Hf2Ta2S4Te3Se, sheet by MACE-MPA-0 (machine-learned potential) -> energy of mixing from HfTaS2Se2 and HfTaS2Te2 as such sheets -4.113 meV/atom